Computed values

Crystal  Symmetry  Case  Theory  Magnetic moment [μ_B/atom]  expt.
rutile CrO2  P42/mnm  started as Pnnm  PW91  0.67  saturation moment per atom = 0.69 μB (0 K)
BaAg2V2O7  I4/mmm  -  DFT-r2SCAN  0.00  -